Relaxed structures from a DFT study of an adlayer of CH3O on Al/Ru-terminated RuAl(110)

They can include metastable forms and reference structures, such as a clean host or a free molecule. Learned potentials proposed many of the starting structures, and made any amorphous part.

A slab (Al32CH3ORu32), relaxed in rev-vdW-DF2 with the first 32 atoms held:
69
Lattice="10.3674 0 0 -3.4558 9.7744 0 0 0 25" pbc="T T F"
Ru 0.864 1.222 6
Al 3.456 1.222 6
Ru 6.048 1.222 6
Al 8.639 1.222 6
Al 0 3.665 6
Ru 2.592 3.665 6
Al 5.184 3.665 6
Ru 7.776 3.665 6
Ru -0.864 6.109 6
Al 1.728 6.109 6
Ru 4.32 6.109 6
Al 6.912 6.109 6
Al -1.728 8.553 6
Ru 0.864 8.553 6
Al 3.456 8.553 6
Ru 6.048 8.553 6
Al 0 0 8.116
Ru 2.592 0 8.116
Al 5.184 0 8.116
Ru 7.776 0 8.116
Ru -0.864 2.444 8.116
Al 1.728 2.444 8.116
Ru 4.32 2.444 8.116
Al 6.912 2.444 8.116
Al -1.728 4.887 8.116
Ru 0.864 4.887 8.116
Al 3.456 4.887 8.116
Ru 6.048 4.887 8.116
Ru -2.592 7.331 8.116
Al 0 7.331 8.116
Ru 2.592 7.331 8.116
Al 5.184 7.331 8.116
Ru 0.876 1.208 10.217
Al 3.474 1.228 10.197
Ru 6.062 1.212 10.214
Al 8.647 1.225 10.217
Al -0.01 3.633 10.189
Al 5.184 3.647 10.197
Ru 7.768 3.672 10.203
Ru -0.844 6.095 10.23
Al 1.755 6.129 10.189
Ru 4.337 6.102 10.217
Al 6.927 6.124 10.214
Al -1.737 8.533 10.214
Al 3.456 8.544 10.217
Ru 0.855 8.557 10.203
Ru 6.041 8.557 10.219
Ru 2.584 3.671 10.257
Ru 0.746 4.97 12.223
Ru 2.572 0.044 12.277
Ru 4.367 2.41 12.282
Al 6.92 2.446 12.32
Ru -0.857 2.456 12.309
Ru 5.999 4.892 12.277
Ru 2.583 7.32 12.309
Ru 7.764 7.339 12.329
Al 1.729 9.766 12.32
Ru 4.321 9.773 12.313
Al 10.362 0.011 12.36
Al 1.699 2.484 12.386
Al 3.408 4.901 12.386
Al 8.561 4.884 12.35
Al 5.172 7.332 12.36
Al -0.023 7.405 12.35
O 2.807 3.513 13.644
C 2.916 3.435 15.09
H 2.866 2.38 15.392
H 3.88 3.864 15.395
H 2.087 4 15.539

A slab (Al32CH3ORu32), relaxed in rev-vdW-DF2 with the first 32 atoms held:
69
Lattice="10.3674 0 0 -3.4558 9.7744 0 0 0 25" pbc="T T F"
Ru 0.864 1.222 6
Al 3.456 1.222 6
Ru 6.048 1.222 6
Al 8.639 1.222 6
Al 0 3.665 6
Ru 2.592 3.665 6
Al 5.184 3.665 6
Ru 7.776 3.665 6
Ru -0.864 6.109 6
Al 1.728 6.109 6
Ru 4.32 6.109 6
Al 6.912 6.109 6
Al -1.728 8.553 6
Ru 0.864 8.553 6
Al 3.456 8.553 6
Ru 6.048 8.553 6
Al 0 0 8.116
Ru 2.592 0 8.116
Al 5.184 0 8.116
Ru 7.776 0 8.116
Ru -0.864 2.444 8.116
Al 1.728 2.444 8.116
Ru 4.32 2.444 8.116
Al 6.912 2.444 8.116
Al -1.728 4.887 8.116
Ru 0.864 4.887 8.116
Al 3.456 4.887 8.116
Ru 6.048 4.887 8.116
Ru -2.592 7.331 8.116
Al 0 7.331 8.116
Ru 2.592 7.331 8.116
Al 5.184 7.331 8.116
Ru 0.856 1.212 10.238
Al 3.455 1.224 10.199
Ru 6.046 1.227 10.207
Al 8.633 1.226 10.222
Al -0.009 3.653 10.206
Ru 2.588 3.665 10.213
Al 5.174 3.672 10.209
Ru 7.77 3.665 10.207
Ru -0.855 6.108 10.203
Al 1.732 6.106 10.215
Ru 4.319 6.113 10.213
Al 6.909 6.109 10.199
Al -1.715 8.544 10.215
Ru 0.869 8.544 10.203
Al 3.465 8.566 10.206
Ru 6.054 8.564 10.239
Al 5.222 0.026 12.331
Ru 7.742 0.057 12.342
Al 1.712 2.432 12.333
Ru 4.284 2.453 12.301
Al 6.834 2.499 12.301
Ru 9.439 2.457 12.342
Al 8.628 4.843 12.331
Ru 0.836 4.869 12.291
Ru 6.027 4.918 12.301
Ru -2.559 7.247 12.3
Al 0.023 7.315 12.347
Ru 2.6 7.363 12.291
Al 5.19 7.35 12.334
Al -3.269 9.643 12.349
Ru -0.773 9.772 12.3
Al 3.425 4.909 12.359
O 9.45 0.651 13.612
C 9.436 0.665 15.053
H 0.012 1.101 15.415
H 8.585 1.273 15.388
H 5.875 9.407 15.418

A slab (Al32CH3ORu32), relaxed in rev-vdW-DF2 with the first 32 atoms held:
69
Lattice="10.3674 0 0 -3.4558 9.7744 0 0 0 25" pbc="T T F"
Ru 0.864 1.222 6
Al 3.456 1.222 6
Ru 6.048 1.222 6
Al 8.639 1.222 6
Al 0 3.665 6
Ru 2.592 3.665 6
Al 5.184 3.665 6
Ru 7.776 3.665 6
Ru -0.864 6.109 6
Al 1.728 6.109 6
Ru 4.32 6.109 6
Al 6.912 6.109 6
Al -1.728 8.553 6
Ru 0.864 8.553 6
Al 3.456 8.553 6
Ru 6.048 8.553 6
Al 0 0 8.116
Ru 2.592 0 8.116
Al 5.184 0 8.116
Ru 7.776 0 8.116
Ru -0.864 2.444 8.116
Al 1.728 2.444 8.116
Ru 4.32 2.444 8.116
Al 6.912 2.444 8.116
Al -1.728 4.887 8.116
Ru 0.864 4.887 8.116
Al 3.456 4.887 8.116
Ru 6.048 4.887 8.116
Ru -2.592 7.331 8.116
Al 0 7.331 8.116
Ru 2.592 7.331 8.116
Al 5.184 7.331 8.116
Ru 0.863 1.227 10.207
Al 3.45 1.226 10.222
Ru 6.04 1.212 10.238
Al 8.639 1.224 10.199
Al -0.009 3.672 10.209
Ru 2.586 3.665 10.207
Al 5.175 3.652 10.207
Ru 7.772 3.665 10.213
Ru -0.864 6.112 10.213
Al 1.726 6.109 10.199
Ru 4.33 6.107 10.203
Al 6.916 6.106 10.215
Al 3.468 8.543 10.215
Ru 6.052 8.544 10.203
Al -1.719 8.565 10.206
Ru 0.87 8.563 10.238
Al 0.039 0.025 12.331
Ru 2.559 0.057 12.342
Al 6.896 2.431 12.334
Al 1.65 2.498 12.301
Ru 4.255 2.454 12.343
Ru 9.468 2.452 12.301
Al 3.445 4.841 12.331
Ru 0.844 4.918 12.301
Ru 6.02 4.869 12.291
Ru 2.625 7.245 12.3
Al 0.006 7.35 12.333
Al 5.207 7.314 12.347
Ru -2.584 7.363 12.291
Al 1.915 9.641 12.348
Ru 4.411 9.772 12.3
Al 8.609 4.908 12.359
O 4.267 0.645 13.612
C 4.252 0.651 15.052
H 5.201 1.073 15.417
H 3.409 1.268 15.39
H 0.678 9.393 15.413

A slab (Al32C3H9O3Ru32), relaxed in rev-vdW-DF2 with the first 32 atoms held:
79
Lattice="10.3674 0 0 -3.4558 9.7744 0 0 0 25" pbc="T T F"
Ru 0.864 1.222 6
Al 3.456 1.222 6
Ru 6.048 1.222 6
Al 8.639 1.222 6
Al 0 3.665 6
Ru 2.592 3.665 6
Al 5.184 3.665 6
Ru 7.776 3.665 6
Ru -0.864 6.109 6
Al 1.728 6.109 6
Ru 4.32 6.109 6
Al 6.912 6.109 6
Al -1.728 8.553 6
Ru 0.864 8.553 6
Al 3.456 8.553 6
Ru 6.048 8.553 6
Al 0 0 8.116
Ru 2.592 0 8.116
Al 5.184 0 8.116
Ru 7.776 0 8.116
Ru -0.864 2.444 8.116
Al 1.728 2.444 8.116
Ru 4.32 2.444 8.116
Al 6.912 2.444 8.116
Al -1.728 4.887 8.116
Ru 0.864 4.887 8.116
Al 3.456 4.887 8.116
Ru 6.048 4.887 8.116
Ru -2.592 7.331 8.116
Al 0 7.331 8.116
Ru 2.592 7.331 8.116
Al 5.184 7.331 8.116
Ru 0.887 1.205 10.224
Al 3.47 1.242 10.18
Al 8.663 1.241 10.186
Al -0.005 3.637 10.195
Al 5.169 3.645 10.181
Ru 2.576 3.676 10.199
Ru -0.84 6.092 10.224
Al 1.752 6.122 10.195
Ru 4.344 6.093 10.223
Al 6.936 6.128 10.201
Al -1.738 8.523 10.201
Al 3.446 8.524 10.186
Ru 6.034 8.562 10.207
Ru 6.062 1.211 10.285
Ru 7.764 3.673 10.274
Ru 0.852 8.561 10.273
Ru 2.531 0.077 12.24
Ru 5.955 4.918 12.24
Ru 4.375 9.735 12.23
Ru -0.825 2.392 12.284
Al 1.698 2.516 12.31
Ru 4.25 2.491 12.263
Ru 0.784 4.943 12.254
Al 3.378 4.89 12.31
Ru -2.568 7.314 12.315
Ru 2.654 7.311 12.283
Al 5.211 7.334 12.332
Al 6.917 9.747 12.333
Al 5.186 0.012 12.445
Al 6.899 2.436 12.445
Al 8.588 4.888 12.415
Al -0.019 7.379 12.414
O 5.769 1.415 13.715
O 8.002 3.47 13.691
O 1.124 8.399 13.691
C 5.422 1.652 15.099
C 8.296 3.401 15.105
C 1.291 8.132 15.102
H 4.409 1.268 15.285
H 5.431 2.734 15.29
H -1.088 3.862 15.281
H 1.195 7.049 15.268
H 8.328 2.348 15.417
H 2.292 8.46 15.417
H 7.522 3.947 15.664
H 0.513 8.667 15.668
H 6.148 1.144 15.752

A slab (Al32C3H9O3Ru32), relaxed in rev-vdW-DF2 with the first 32 atoms held:
79
Lattice="10.3674 0 0 -3.4558 9.7744 0 0 0 25" pbc="T T F"
Ru 0.864 1.222 6
Al 3.456 1.222 6
Ru 6.048 1.222 6
Al 8.639 1.222 6
Al 0 3.665 6
Ru 2.592 3.665 6
Al 5.184 3.665 6
Ru 7.776 3.665 6
Ru -0.864 6.109 6
Al 1.728 6.109 6
Ru 4.32 6.109 6
Al 6.912 6.109 6
Al -1.728 8.553 6
Ru 0.864 8.553 6
Al 3.456 8.553 6
Ru 6.048 8.553 6
Al 0 0 8.116
Ru 2.592 0 8.116
Al 5.184 0 8.116
Ru 7.776 0 8.116
Ru -0.864 2.444 8.116
Al 1.728 2.444 8.116
Ru 4.32 2.444 8.116
Al 6.912 2.444 8.116
Al -1.728 4.887 8.116
Ru 0.864 4.887 8.116
Al 3.456 4.887 8.116
Ru 6.048 4.887 8.116
Ru -2.592 7.331 8.116
Al 0 7.331 8.116
Ru 2.592 7.331 8.116
Al 5.184 7.331 8.116
Ru 0.908 1.191 10.232
Al 3.492 1.224 10.195
Al 8.721 1.242 10.16
Al 0.008 3.581 10.16
Al 5.193 3.562 10.162
Al 1.813 6.139 10.18
Al 7.012 6.135 10.162
Al -1.718 8.518 10.195
Al 3.456 8.463 10.18
Ru 0.856 8.558 10.206
Ru 6.109 1.161 10.287
Ru 2.59 3.674 10.271
Ru 7.763 3.674 10.267
Ru -0.786 6.071 10.288
Ru 4.398 6.054 10.258
Ru 6.038 8.552 10.271
Ru 5.808 5.056 12.133
Ru 7.598 0.152 12.162
Ru 0.661 5.005 12.161
Ru 2.496 0.068 12.264
Ru -0.845 2.43 12.277
Ru 4.344 2.414 12.292
Ru -2.556 7.318 12.292
Ru 2.578 7.34 12.331
Al 10.283 0.042 12.412
Al 1.66 2.51 12.412
Al 6.834 2.614 12.447
Al 8.452 4.904 12.448
Al -0.018 7.464 12.39
Al 1.597 9.747 12.389
Al 3.263 4.897 12.47
Al 5.11 7.509 12.47
O 2.848 3.444 13.696
O 8.025 3.49 13.729
O 6.343 8.384 13.696
C 2.979 3.33 15.128
C 6.496 8.3 15.128
C 8.15 3.401 15.161
H 2.937 2.266 15.405
H 3.946 3.755 15.434
H 6.425 7.245 15.432
H -2.886 8.7 15.404
H 8.084 2.345 15.46
H -1.241 3.81 15.46
H 2.155 3.881 15.609
H 7.341 3.978 15.635
H 5.698 8.886 15.61

A slab (Al32C3H9O3Ru32), relaxed in rev-vdW-DF2 with the first 32 atoms held:
79
Lattice="10.3674 0 0 -3.4558 9.7744 0 0 0 25" pbc="T T F"
Ru 0.864 1.222 6
Al 3.456 1.222 6
Ru 6.048 1.222 6
Al 8.639 1.222 6
Al 0 3.665 6
Ru 2.592 3.665 6
Al 5.184 3.665 6
Ru 7.776 3.665 6
Ru -0.864 6.109 6
Al 1.728 6.109 6
Ru 4.32 6.109 6
Al 6.912 6.109 6
Al -1.728 8.553 6
Ru 0.864 8.553 6
Al 3.456 8.553 6
Ru 6.048 8.553 6
Al 0 0 8.116
Ru 2.592 0 8.116
Al 5.184 0 8.116
Ru 7.776 0 8.116
Ru -0.864 2.444 8.116
Al 1.728 2.444 8.116
Ru 4.32 2.444 8.116
Al 6.912 2.444 8.116
Al -1.728 4.887 8.116
Ru 0.864 4.887 8.116
Al 3.456 4.887 8.116
Ru 6.048 4.887 8.116
Ru -2.592 7.331 8.116
Al 0 7.331 8.116
Ru 2.592 7.331 8.116
Al 5.184 7.331 8.116
Ru 0.871 1.209 10.22
Al 3.449 1.247 10.184
Al 8.648 1.315 10.178
Al -0.025 3.648 10.217
Al 5.111 3.641 10.154
Ru 2.56 3.679 10.216
Ru -0.862 6.091 10.207
Al 1.725 6.127 10.193
Al 6.917 6.194 10.179
Al -1.76 8.538 10.206
Al 3.38 8.522 10.158
Ru 6.062 1.215 10.272
Ru 7.722 3.721 10.265
Ru 4.337 6.101 10.27
Ru 0.831 8.57 10.275
Ru 5.985 8.608 10.259
Ru 6.232 4.716 12.158
Ru 4.49 9.623 12.159
Ru 2.581 0.035 12.254
Ru 9.495 2.434 12.335
Al 1.72 2.46 12.34
Ru 4.281 2.453 12.264
Ru 0.911 4.89 12.28
Ru -2.574 7.325 12.327
Al -0.005 7.308 12.339
Ru 2.616 7.305 12.27
Al 0.091 0.022 12.401
Al 3.52 4.836 12.363
Al -1.613 4.912 12.431
Al 5.265 7.159 12.426
Al 1.802 9.746 12.427
Al 6.972 2.271 12.451
O 0.928 8.475 13.648
O 5.773 1.368 13.715
O 4.111 6.201 13.67
C 5.638 1.637 15.126
C 3.999 6.256 15.105
C 0.879 8.301 15.083
H 5.857 2.7 15.303
H 0.636 7.251 15.305
H 4.608 1.42 15.441
H 3.021 5.854 15.406
H 4.094 7.302 15.434
H 1.858 8.552 15.515
H 0.1 8.954 15.501
H 4.804 5.654 15.551
H 6.353 1.014 15.687

A slab (Al32C3H9O3Ru32), relaxed in rev-vdW-DF2 with the first 32 atoms held:
79
Lattice="10.3674 0 0 -3.4558 9.7744 0 0 0 25" pbc="T T F"
Ru 0.864 1.222 6
Al 3.456 1.222 6
Ru 6.048 1.222 6
Al 8.639 1.222 6
Al 0 3.665 6
Ru 2.592 3.665 6
Al 5.184 3.665 6
Ru 7.776 3.665 6
Ru -0.864 6.109 6
Al 1.728 6.109 6
Ru 4.32 6.109 6
Al 6.912 6.109 6
Al -1.728 8.553 6
Ru 0.864 8.553 6
Al 3.456 8.553 6
Ru 6.048 8.553 6
Al 0 0 8.116
Ru 2.592 0 8.116
Al 5.184 0 8.116
Ru 7.776 0 8.116
Ru -0.864 2.444 8.116
Al 1.728 2.444 8.116
Ru 4.32 2.444 8.116
Al 6.912 2.444 8.116
Al -1.728 4.887 8.116
Ru 0.864 4.887 8.116
Al 3.456 4.887 8.116
Ru 6.048 4.887 8.116
Ru -2.592 7.331 8.116
Al 0 7.331 8.116
Ru 2.592 7.331 8.116
Al 5.184 7.331 8.116
Ru 0.909 1.19 10.234
Al 3.494 1.225 10.194
Al 8.721 1.243 10.16
Al 0.008 3.582 10.16
Al 5.192 3.563 10.162
Al 1.813 6.139 10.181
Al 7.012 6.135 10.162
Al -1.718 8.515 10.194
Al 3.456 8.462 10.18
Ru 0.856 8.558 10.206
Ru 6.109 1.16 10.288
Ru 2.589 3.675 10.271
Ru 7.763 3.674 10.267
Ru -0.785 6.072 10.287
Ru 4.398 6.053 10.258
Ru 6.038 8.552 10.272
Ru 5.809 5.056 12.133
Ru 7.595 0.152 12.16
Ru 0.662 5.006 12.162
Ru 2.493 0.07 12.261
Ru -0.844 2.43 12.277
Ru 4.344 2.415 12.293
Ru -2.557 7.318 12.293
Ru 2.576 7.342 12.332
Al 10.279 0.042 12.414
Al 1.659 2.513 12.414
Al 6.835 2.615 12.448
Al 8.454 4.903 12.447
Al -0.02 7.464 12.389
Al 1.594 9.748 12.391
Al 3.264 4.898 12.47
Al 5.109 7.508 12.47
O 2.849 3.445 13.697
O 8.028 3.487 13.729
O 6.34 8.384 13.697
C 2.981 3.326 15.129
C 6.497 8.301 15.129
C 8.155 3.397 15.161
H 2.937 2.262 15.402
H 3.951 3.746 15.433
H 6.441 7.246 15.434
H -2.89 8.714 15.403
H 8.09 2.34 15.459
H -1.237 3.807 15.46
H 2.16 3.878 15.612
H 7.344 3.971 15.636
H 5.692 8.877 15.612

A slab (Al32C4H12O4Ru32), relaxed in rev-vdW-DF2 with the first 32 atoms held:
84
Lattice="10.3674 0 0 -3.4558 9.7744 0 0 0 25" pbc="T T F"
Ru 0.864 1.222 6
Al 3.456 1.222 6
Ru 6.048 1.222 6
Al 8.639 1.222 6
Al 0 3.665 6
Ru 2.592 3.665 6
Al 5.184 3.665 6
Ru 7.776 3.665 6
Ru -0.864 6.109 6
Al 1.728 6.109 6
Ru 4.32 6.109 6
Al 6.912 6.109 6
Al -1.728 8.553 6
Ru 0.864 8.553 6
Al 3.456 8.553 6
Ru 6.048 8.553 6
Al 0 0 8.116
Ru 2.592 0 8.116
Al 5.184 0 8.116
Ru 7.776 0 8.116
Ru -0.864 2.444 8.116
Al 1.728 2.444 8.116
Ru 4.32 2.444 8.116
Al 6.912 2.444 8.116
Al -1.728 4.887 8.116
Ru 0.864 4.887 8.116
Al 3.456 4.887 8.116
Ru 6.048 4.887 8.116
Ru -2.592 7.331 8.116
Al 0 7.331 8.116
Ru 2.592 7.331 8.116
Al 5.184 7.331 8.116
Ru 0.88 1.21 10.214
Al 3.466 1.241 10.182
Al 8.655 1.238 10.182
Al -0.01 3.646 10.182
Al 5.168 3.649 10.182
Ru 2.576 3.676 10.214
Al 1.743 6.125 10.182
Ru 4.336 6.097 10.214
Al 6.922 6.129 10.182
Al -1.743 8.536 10.182
Al 3.446 8.533 10.182
Ru 6.032 8.564 10.214
Ru 6.06 1.213 10.286
Ru 7.764 3.674 10.286
Ru -0.852 6.101 10.286
Ru 0.852 8.561 10.286
Ru 2.543 0.035 12.234
Ru 0.912 4.853 12.233
Ru 5.999 4.922 12.234
Ru 4.368 9.74 12.233
Al 0 0 12.324
Ru -0.813 2.407 12.261
Al 1.727 2.444 12.324
Ru 4.268 2.479 12.261
Al 3.456 4.887 12.324
Ru 2.643 7.294 12.261
Al 5.183 7.331 12.324
Ru 7.723 7.367 12.261
Al 5.184 -0.001 12.448
Al 6.911 2.444 12.448
Al -1.728 4.886 12.448
Al -0.001 7.331 12.448
O 5.787 1.404 13.725
O 8.037 3.479 13.726
O -1.125 6.292 13.725
O 1.126 8.366 13.726
C 5.423 1.658 15.1
C 8.398 3.22 15.1
C -1.489 6.546 15.1
C 1.487 8.107 15.1
H 4.404 1.282 15.277
H 8.382 2.134 15.277
H 5.435 2.744 15.28
H -0.95 3.593 15.28
H 7.86 6.17 15.277
H 1.472 7.021 15.277
H -1.476 7.631 15.279
H 2.506 8.48 15.279
H 6.136 1.154 15.771
H 7.685 3.725 15.772
H -0.776 6.042 15.771
H 0.775 8.611 15.772

A slab (Al32C4H12O4Ru32), relaxed in rev-vdW-DF2 with the first 32 atoms held:
84
Lattice="10.3674 0 0 -3.4558 9.7744 0 0 0 25" pbc="T T F"
Ru 0.864 1.222 6
Al 3.456 1.222 6
Ru 6.048 1.222 6
Al 8.639 1.222 6
Al 0 3.665 6
Ru 2.592 3.665 6
Al 5.184 3.665 6
Ru 7.776 3.665 6
Ru -0.864 6.109 6
Al 1.728 6.109 6
Ru 4.32 6.109 6
Al 6.912 6.109 6
Al -1.728 8.553 6
Ru 0.864 8.553 6
Al 3.456 8.553 6
Ru 6.048 8.553 6
Al 0 0 8.116
Ru 2.592 0 8.116
Al 5.184 0 8.116
Ru 7.776 0 8.116
Ru -0.864 2.444 8.116
Al 1.728 2.444 8.116
Ru 4.32 2.444 8.116
Al 6.912 2.444 8.116
Al -1.728 4.887 8.116
Ru 0.864 4.887 8.116
Al 3.456 4.887 8.116
Ru 6.048 4.887 8.116
Ru -2.592 7.331 8.116
Al 0 7.331 8.116
Ru 2.592 7.331 8.116
Al 5.184 7.331 8.116
Al 0.003 3.59 10.149
Ru 0.89 1.201 10.223
Al 3.475 1.224 10.189
Al 8.672 1.22 10.18
Al 5.183 3.586 10.157
Al 1.81 6.142 10.173
Al 7.001 6.133 10.166
Al -1.723 8.526 10.197
Ru 0.85 8.549 10.198
Al 3.458 8.512 10.192
Ru 6.072 1.199 10.283
Ru 2.58 3.68 10.279
Ru 7.766 3.672 10.266
Ru -0.786 6.073 10.296
Ru 4.387 6.065 10.251
Ru 6.041 8.55 10.275
Ru 7.714 0.041 12.223
Ru 0.656 5.005 12.159
Ru 5.838 5.013 12.151
Ru 2.539 0.057 12.267
Ru -0.839 2.425 12.256
Ru 4.277 2.467 12.266
Ru -2.529 7.3 12.289
Ru 2.587 7.351 12.317
Al 1.645 9.765 12.323
Al 10.338 0.028 12.394
Al 1.65 2.49 12.392
Al 6.85 2.55 12.433
Al 3.277 4.92 12.447
Al 8.454 4.88 12.445
Al 5.152 7.432 12.449
Al 0.006 7.466 12.412
O 6.047 1.192 13.615
O 2.764 3.501 13.679
O 8.015 3.462 13.733
O 6.337 8.388 13.685
C 5.981 1.028 15.05
C 2.9 3.381 15.107
C 8.299 3.469 15.145
C 6.477 8.313 15.116
H 5.178 0.315 15.292
H -1.176 4.088 15.322
H 6.939 0.636 15.421
H 2.865 2.317 15.383
H 3.863 3.818 15.414
H 6.413 7.26 15.428
H -2.91 8.723 15.4
H 5.766 2 15.517
H 8.499 2.442 15.484
H 2.075 3.923 15.593
H 5.672 8.895 15.592
H 7.441 3.892 15.693

A slab (Al32C4H12O4Ru32), relaxed in rev-vdW-DF2 with the first 32 atoms held:
84
Lattice="10.3674 0 0 -3.4558 9.7744 0 0 0 25" pbc="T T F"
Ru 0.864 1.222 6
Al 3.456 1.222 6
Ru 6.048 1.222 6
Al 8.639 1.222 6
Al 0 3.665 6
Ru 2.592 3.665 6
Al 5.184 3.665 6
Ru 7.776 3.665 6
Ru -0.864 6.109 6
Al 1.728 6.109 6
Ru 4.32 6.109 6
Al 6.912 6.109 6
Al -1.728 8.553 6
Ru 0.864 8.553 6
Al 3.456 8.553 6
Ru 6.048 8.553 6
Al 0 0 8.116
Ru 2.592 0 8.116
Al 5.184 0 8.116
Ru 7.776 0 8.116
Ru -0.864 2.444 8.116
Al 1.728 2.444 8.116
Ru 4.32 2.444 8.116
Al 6.912 2.444 8.116
Al -1.728 4.887 8.116
Ru 0.864 4.887 8.116
Al 3.456 4.887 8.116
Ru 6.048 4.887 8.116
Ru -2.592 7.331 8.116
Al 0 7.331 8.116
Ru 2.592 7.331 8.116
Al 5.184 7.331 8.116
Al 3.488 1.227 10.185
Al 8.697 1.241 10.167
Al 0 3.604 10.167
Al 5.187 3.573 10.155
Al 1.795 6.137 10.187
Al 7 6.136 10.155
Al -1.722 8.521 10.185
Al 3.451 8.48 10.187
Ru 0.854 8.559 10.213
Ru 0.897 1.198 10.3
Ru 6.099 1.173 10.255
Ru 2.587 3.676 10.273
Ru 7.76 3.676 10.266
Ru -0.8 6.077 10.255
Ru 4.388 6.061 10.262
Ru 6.035 8.553 10.273
Ru 5.819 5.048 12.131
Ru 7.647 0.123 12.194
Ru 0.704 4.967 12.193
Ru -0.848 9.763 12.248
Ru 4.35 2.399 12.271
Ru 9.468 2.469 12.271
Ru -2.541 7.316 12.27
Ru 2.598 7.325 12.327
Al 10.308 0.009 12.422
Al 1.698 2.496 12.424
Al 6.833 2.575 12.397
Al 8.488 4.916 12.396
Al 0.007 7.392 12.371
Al 1.674 9.746 12.368
Al 3.288 4.881 12.47
Al 5.133 7.49 12.469
O 0.707 1.329 13.679
O 2.863 3.437 13.735
O 7.924 3.558 13.687
O 6.352 8.369 13.736
C 0.503 1.464 15.1
C 3.22 3.374 15.13
C 7.949 3.539 15.123
C 6.534 8.04 15.128
H 4.194 3.868 15.266
H 6.389 6.957 15.255
H 9.88 1.067 15.362
H 3.303 2.322 15.438
H 0.547 2.529 15.372
H -2.813 8.307 15.435
H 7.861 2.5 15.475
H 8.894 3.979 15.477
H 7.103 4.129 15.507
H 1.285 0.907 15.638
H 2.456 3.894 15.73
H 5.793 8.585 15.735

A slab (Al32C4H12O4Ru32), relaxed in rev-vdW-DF2 with the first 32 atoms held:
84
Lattice="10.3674 0 0 -3.4558 9.7744 0 0 0 25" pbc="T T F"
Ru 0.864 1.222 6
Al 3.456 1.222 6
Ru 6.048 1.222 6
Al 8.639 1.222 6
Al 0 3.665 6
Ru 2.592 3.665 6
Al 5.184 3.665 6
Ru 7.776 3.665 6
Ru -0.864 6.109 6
Al 1.728 6.109 6
Ru 4.32 6.109 6
Al 6.912 6.109 6
Al -1.728 8.553 6
Ru 0.864 8.553 6
Al 3.456 8.553 6
Ru 6.048 8.553 6
Al 0 0 8.116
Ru 2.592 0 8.116
Al 5.184 0 8.116
Ru 7.776 0 8.116
Ru -0.864 2.444 8.116
Al 1.728 2.444 8.116
Ru 4.32 2.444 8.116
Al 6.912 2.444 8.116
Al -1.728 4.887 8.116
Ru 0.864 4.887 8.116
Al 3.456 4.887 8.116
Ru 6.048 4.887 8.116
Ru -2.592 7.331 8.116
Al 0 7.331 8.116
Ru 2.592 7.331 8.116
Al 5.184 7.331 8.116
Al 8.727 1.25 10.155
Al 3.522 1.25 10.187
Al 0.005 3.633 10.185
Al 5.179 3.592 10.187
Ru 2.582 3.673 10.214
Al 1.759 6.115 10.184
Al 6.97 6.13 10.166
Al -1.729 8.492 10.167
Al 3.459 8.461 10.155
Ru 0.927 1.19 10.255
Ru 6.115 1.174 10.262
Ru 7.763 3.666 10.273
Ru -0.831 6.086 10.3
Ru 4.371 6.059 10.257
Ru 0.859 8.564 10.273
Ru 6.032 8.564 10.265
Ru 7.547 0.162 12.132
Ru 2.432 0.08 12.193
Ru 0.88 4.875 12.248
Ru 5.918 5.011 12.192
Ru -0.813 2.429 12.272
Ru 4.327 2.438 12.327
Ru 2.622 7.286 12.271
Ru 7.739 7.356 12.271
Al 10.215 0.029 12.396
Al 1.735 2.504 12.37
Al 3.401 4.859 12.371
Al 8.581 4.897 12.423
Al -0.03 7.382 12.423
Al 5.104 7.465 12.395
Al 6.861 2.603 12.47
Al 1.56 9.768 12.471
O 8.079 3.487 13.734
O -1.028 6.224 13.682
O 1.135 8.323 13.734
O 6.196 8.444 13.687
C 8.258 3.169 15.129
C -1.24 6.373 15.101
C 1.496 8.254 15.128
C 6.207 8.431 15.123
H 8.116 2.086 15.263
H 2.471 8.746 15.263
H -1.09 3.441 15.436
H 8.135 5.979 15.36
H 1.578 7.2 15.431
H -1.197 7.439 15.362
H 6.111 7.394 15.479
H 7.15 8.868 15.485
H 5.359 9.026 15.496
H -0.462 5.821 15.649
H 7.514 3.716 15.73
H 0.734 8.771 15.733
